DFT results

ordered Rb2Al0.5In0.5Ga2 (Imm2) by DFT (PBEsol) → E_mix (ref. Rb4Al5In and Rb4InGa5, both Imm2) -8.309 meV per atom
vacancy-ordered double perovskite cesium hexachlorotellurate(IV), (111) slab, 12.0 Å film by DFT (r2SCAN) → specific surface energy 0.08 J/m2